At the DFT (r2SCAN) level, ZnO (P63mc) with As on 1.39% of the Zn sites (5.9×10²⁰ cm⁻³) (periodic array of neutral dopants, at the undoped r2SCAN lattice, a competing form, site symmetry 3m) (remark: not checked against measurements) shows an energy relative to the preferred form with site symmetry m of 0.22 eV, a mean nearest-neighbour distance of arsenic of 1.998 Å, a shortest As nearest-neighbor distance of 1.867 Å, a longest As nearest-neighbor bond length of 2.041 Å and a magnitude of the As off-centring from the lattice site of 0.17 Å.
According to DFT (r2SCAN), InGaZnO4 (space group R3m) doped with 1.4×10²¹ cm⁻³ B on 11.1% of the Zn sites (crystal with Ga and Zn in separate layers, periodic array of neutral dopants, at the undoped r2SCAN lattice, a competing form, site symmetry 1) (remark: not checked against measurements) has an energy relative to the preferred form with site symmetry m of 0.02 eV, a mean nearest-neighbour distance of boron of 1.730 Å, a shortest B nearest-neighbor distance of 1.405 Å, a longest B nearest-neighbor bond length of 2.675 Å and a magnitude of the B off-centring from the lattice site of 0.61 Å.